Calculations on a free-standing (101) film of 6 cation layers cut from tetragonal (P42/nmc) Hf0.5Zr0.5O2 (indexed on a 3.6 × 3.6 × 5.2 Å cell, Hf and Zr in alternate planes, bare, doped with 2 La for Hf and 1 O vacancy per 45 Å² cell, dopants in the second cation layer) with LDA on r2SCAN+rVV10 geometries (remark: not checked against measurements; the doped film is only metastable) yield a La dopant formation energy with hexagonal La2O3 as source and monoclinic HfO2 as sink of -0.528 eV per La and a ΔE_vac(doped) − ΔE_vac(undoped) with ΔE_vac taken as dopant-side face minus far face of -1.21 eV.

Calculations on a freestanding (-111)-oriented monoclinic HfO2 (P21/c) thin film with a thickness of 6 cation layers (bare, doped with 1 La for Hf and 1 F for O per 44 Å² cell, dopants in the outermost cation layer) with PBEsol on r2SCAN+rVV10 geometries (remark: not checked against measurements) yield a solution energy (taking up hexagonal La2O3 and HF and giving off monoclinic HfO2 and H2O) of -2.259 eV per La and a ΔE_vac(doped) − ΔE_vac(undoped) with ΔE_vac taken as dopant-side face minus far face of -0.95 eV.